LDA run on AlGaMgSeS2Te in P1, #1, (001) in-plane biaxial strain of -1.6% finished: calculated direct gap Eg,dir = 1.974 eV
HSE06 run on Cd2HgMgTe4 in Pmm2 finished: calculated direct gap Eg,dir = 1.397 eV